Formula & Case & Method & Shortest interfacial F-Si bond, adsorbate F to substrate Si [angstrom] \\
\hline
F2 adsorbed on bare Si(100), with buckled dimers (p(2×2)) & coverage 0.85 per nm², reacted: split into 2 × F (on Si), 1 F-F bond opened & r2SCAN+rVV10 & 1.61 \\